Computed values

NiBaS3 in P6_3/mmc was studied in PBEsol, where its formation energy per atom equals -1.0 eV/atom. TiNi2Si2 in I4/mmm was studied in r2SCAN, where its formation energy per atom equals -0.7 eV/atom. CdMgBeSSe2 in Pmm2 (m/n superlattice, m = 1, n = 1) was studied in PBEsol, where its formation energy per atom equals -0.8 eV/atom. HgIn2S4 in I-4 was studied in LDA (remark: doubtful: it includes the strain energy of another functional's geometry), where its formation energy per atom equals -0.6 eV/atom. Within r2SCAN, Cu2Y2Sr2SeSTe4 in Amm2 is found to have a formation energy per atom of -1.6 eV/atom. Within r2SCAN, AlMnV2 in P4_2/mmc is found to have a formation energy per atom of -0.1 eV/atom. AuZnNi8Sc2 in P-4m2 (m/n superlattice, m = 1, n = 1) was studied in mBEEF (remark: doubtful: it includes the strain energy of another functional's geometry), where its formation energy per atom equals -0.4 eV/atom. InAlNSb in P-4m2 was studied in PBEsol, where its formation energy per atom equals -0.1 eV/atom. Within r2SCAN, LaAuSbBi in Pmm2 (remark: doubtful: it includes the strain energy of another functional's geometry) is found to have a formation energy per atom of -0.8 eV/atom. NbW3 in Immm was studied in PET-OMat-S (machine-learned potential), where its formation energy per atom equals 0.0 eV/atom. Within r2SCAN, Sn2Au5Cu5 in P2 (m/n superlattice, m = 1, n = 1) is found to have a formation energy per atom of 0.0 eV/atom. CsRbC2N2 in Pm (1 + 1 superlattice) was studied in WC, where its formation energy per atom equals -0.2 eV/atom. MgGeSbAs in I2_12_12_1 (m/n superlattice, m = 3, n = 3) was studied in PET-MAD-S 1.6 (machine-learned potential), where its formation energy per atom equals -0.2 eV/atom. Within LDA, ZrCuNaS3 in Cmcm (remark: doubtful: it includes the strain energy of another functional's geometry) is found to have a formation energy per atom of -1.4 eV/atom. Within PBEsol, InCo2Cr Heusler alloy is found to have a formation energy per atom of 0.2 eV/atom. Within LAK, Cu4Pd6ZnMg in P-3m1 (m/n superlattice, m = 1, n = 1) (remark: doubtful: it includes the strain energy of another functional's geometry) is found to have a formation energy per atom of -0.3 eV/atom. InCu5 in P-62m was studied in MACE-MPA-0 (machine-learned potential), where its formation energy per atom equals 0.0 eV/atom. Nb2Hf in Cmcm was studied in BEEF-vdW (remark: doubtful: it includes the strain energy of another functional's geometry), where its formation energy per atom equals 0.1 eV/atom. Within rMS-RPBEl, SnY2Ge in Amm2 (m/n superlattice, m = 1, n = 1) (remark: doubtful: it includes the strain energy of another functional's geometry) is found to have a formation energy per atom of -0.9 eV/atom. Within PBEsol, GaAuHf in F-43m is found to have a formation energy per atom of -0.5 eV/atom. Within PET-MAD-S 1.6 (machine-learned potential), Bi2CuPtBa2 in P-6m2 is found to have a formation energy per atom of -0.8 eV/atom. Within PET-OMat-S (machine-learned potential), Pt2Fe4NbTa in P4/mmm (m/n superlattice, m = 1, n = 1) is found to have a formation energy per atom of -0.3 eV/atom. Pb2H2O2ClBr in P3m1 was studied in SCAN, where its formation energy per atom equals -1.2 eV/atom. Nb4Se3S3 in Pm (m/n superlattice, m = 1, n = 1) was studied in LDA (remark: doubtful: it includes the strain energy of another functional's geometry), where its formation energy per atom equals -1.1 eV/atom.